Calculated properties

formula & symmetry & system & method & γ_surf [J/m^2] \\
\hline
ThGe2 (021) & Cmcm & - & r2SCAN & 0.86 \\
ZrCu2Zn (211) & Fm-3m & - & PBE & 1.66 \\
TiV2C (001) & I4/mmm & - & r2SCAN+rVV10 & 2.31 \\
SrPa2Ir3 & Cmcm & (010) surface & r2SCAN & 0.35 \\
PbO2 & Fm-3m & (331) surface & r2SCAN+rVV10 & 0.93 \\
SrPd3 (221) & Pm-3m & another termination & r2SCAN & 1.03 \\
Ba2RhTaO6 (102) & P4/mmm & - & r2SCAN & 1.32 \\
SrRh2P2 (105) & I4/mmm & - & PBE & 0.76 \\